Simulation summary

SnSi2C3 (space group P63mc); r2SCAN; a-axis length: 3.242 Å; lattice parameter c: 16.04 Å; calculated density: 4.798 g cm⁻³; nearest-neighbor distance averaged over all atoms: 1.916 Å
Ni2GeSi (space group P21/m); PBE; a-axis length: 5.293 Å; b: 3.407 Å; lattice parameter c: 5.765 Å; calculated density: 6.967 g cm⁻³; nearest-neighbor distance averaged over all atoms: 2.317 Å; cell angle beta (conventional cell): 90.02 deg